First-principles data

Si, interstitial fluorine atom paired with substitutional zinc (F_{i}–Zn_{Si}), charge 0, spin 1/2, about Cs symmetry, nucleus: Si with 4 Si at 2.35 to 2.36 Å, 5.77 Å from the atom with the most spin / HSE06 / Voronoi atomic spin population ρ 0.017 electrons / integrated s spin density inside the atomic PAW sphere 0.001 electrons / l = 1 component of the spin population in the atom's PAW sphere 0.006 electrons / Nd↑ − Nd↓ in the atom's PAW sphere 0.001 electrons